{"compound": "Sn3Si5", "space_group": "P-43m", "method": "PBEsol", "mean electron mass [m_e]": 0.17}